{"formula": "alpha-cristobalite SiO2 (101) surface carrying 4.9 × 10¹⁴ single silanols/cm²", "case": "band of the Mo-O stretch of O bonded to Mo and Si (mixed with the Si-O stretch of O bonded to Mo and Si; one mode per cell) at the reacting site after the step O-MoCl4* + H2O → O-MoCl3(OH)* + HCl (earlier: MoCl5 binds at O-H and loses Cl as HCl), 1.6 nm² per periodic cell", "xc": "rev-vdW-DF2", "remark": "not checked against measurements; the product may have lower forms", "infrared intensity per cell for polarization perpendicular to the surface [km/mol]": 360}
{"formula": "fluorinated monoclinic ZrO2(-111), with 18.0 F per nm²", "case": "etch step *ZrF4 + HF(g) → *ZrF4-F + H (on 1 O) (HF splitting its H-F bond), at a site with one Zr that starts bonded to O at 1.97, O at 1.99, O at 2.24, F at 2.02, F at 2.07, F at 2.16 and F at 2.36 Å, 1.33 nm² cell", "xc": "transition-state theory on RPBE//r2SCAN+rVV10", "remark": "not checked against measurements; the surface is metastable, as it has a lower form", "log10 of the elementary-step rate per free surface site in s⁻¹ from the gas at p = 1 Torr and T = 25 °C": -19.8, "log10 of the elementary-step rate per free surface site in s⁻¹ from the gas at p = 1 Torr and T = 250 °C": -10.4, "log10 of the elementary-step rate per free surface site in s⁻¹ from the gas at p = 1 Torr and T = 600 °C": -5.3}
{"formula": "reaction HI* + O* → OH* + I* on Al-terminated γ-TiAl(110)", "xc": "harmonic transition-state theory on r2SCAN+rVV10//rev-vdW-DF2", "remark": "the same calculation in rev-vdW-DF2 missed its lab check on barriers; the slab's lower magnetic state isn't used", "log10 of the forward reaction rate per site in s⁻¹ at unit coverages and 200 °C": 11.2, "log10 of the forward reaction rate per site in s⁻¹ at unit coverages and 300 °C": 11.4, "log10 of the forward reaction rate per site in s⁻¹ at unit coverages and 400 °C": 11.4}
{"formula": "surface-bound O atom on Si-terminated Mo5Si3(110)", "xc": "RPBE//rev-vdW-DF2", "remark": "the same calculation in rev-vdW-DF2 missed its lab check", "formation energy ΔE_f with respect to gaseous H2O and H2 [eV]": -0.75}
{"formula": "polar Pca2₁ phase of ZrO2 with 3.12 cat.% Sr and compensating vacancies on 1.56% of O sites", "case": "0 GPa, one Zr31SrO63 quasirandom supercell, spatially uniform +P to −P switching, cross-plane oxygen motion through Pbcm", "xc": "DFT (LDA)", "remark": "not checked against measurements", "switching barrier E_b [meV per formula unit]": 130.2, "reaction energy of polarization switching, E_final − E_initial, without dopant rearrangement [meV per formula unit]": -0.1, "c-axis spontaneous polarization, half the polarization change on switching [μC/cm2]": 64.6}
{"formula": "nickeline (NiAs)", "sg": "P63/mmc", "measured": "a = 3.619, c = 5.044 Å (B8_1)", "xc": "DFT (r2SCAN)", "remark": "the lattice has imaginary phonons at 295 K in one or more functionals", "a-axis lattice constant [Å]": 3.6034, "unit-cell edge length c [Å]": 5.0113}
{"formula": "gaseous pyrazine", "xc": "ωB97M-V without VV10//ωB97X-D3(BJ)", "μ [D]": 0.00, "α_iso (static, electronic) [Å³]": 8.73}
{"formula": "Si3Ge (P-4m2) doped with boron to 7.5×10²⁰ cm⁻³ (2.08% of the silicon sites)", "case": "ordered alloy, periodic array of neutral dopants, site beside 4 Si, at the undoped r2SCAN lattice, site symmetry -42m, no spin-orbit coupling", "xc": "DFT (r2SCAN)", "remark": "not checked against measurements; another form is close in energy, and other methods may prefer it", "Fermi level depth below the valence band maximum (undoped host, rigid-band approximation, same hole concentration) [eV]": 0.285, "DOS(E_F) of the pristine host under equivalent rigid-band hole doping [per eV per cm³]": 4.4e+21}
{"formula": "amorphous InGaZnO4 (a-InGaZnO4)", "case": "In atom (bonded to 5 O; 2.64 Å from the defect) at an O vacancy holding two H (charge +2; as one H on metal and a hydroxyl; the missing O was bonded to 2 Ga and 1 Zn; nearest metals Ga at 2.0 Å, Zn at 2.1 Å, Ga at 2.5 Å, Ga at 3.1 Å and In at 3.4 Å)", "xc": "DFT (r2SCAN)", "remark": "not checked against measurements; a learned potential made the glass; without the cell's charged background, about 0.2 eV higher per unit of positive charge; with the core hole its sign may differ", "initial-state In 1s core-level binding energy shift relative to the In average in the defect-free film [eV]": 0.32, "defect-induced initial-state shift in the In 1s binding energy of the same atom [eV]": 0.52}
{"formula": "OsAl", "sg": "Pm-3m, No. 221", "case": "osmium atoms randomly occupying aluminum lattice sites, 6.1 defects per 100 lattice sites, i.e. 12% of the Al sublattice, static lattice, directionally averaged", "xc": "LDA + Kubo-Greenwood on PBEsol geometries", "remark": "not checked against measurements; run without spin, though such a defect may be magnetic; spin-orbit coupling, which is left out, would probably raise it", "residual (zero-temperature) resistivity [μΩ·cm]": 50.3, "ρ_res/c (c = defect concentration) [μΩ cm per % of sites]": 8.2}
{"formula": "B segregant at the Σ3 (111)[1-10] STGB in bcc Mo", "case": "Γ = 1/0.69 atoms/nm²", "xc": "RPBE", "remark": "only its sign in r2SCAN was checked against measurements", "Rice-Wang strengthening energy per solute atom (positive = strengthening, negative = embrittling), solute in its most stable site on either fracture surface [eV]": 0.85}
{"formula": "substitutional Ta_Zr defect at the (010) 180° domain wall of Pca2_1 ZrO2", "case": "tetragonal order reversed and polar layers in registry across the DW (local Pbca structure), defect charge +1, site (0, 0, 0) of the nonpolar reference cell, 1 defect/54 Å² of DW, DW propagation by O displacement across the cation plane", "xc": "r2SCAN on r2SCAN+rVV10 geometries", "remark": "not checked against measurements", "ΔE‡ for motion of the undefected domain wall, same area of wall [eV]": 0.688}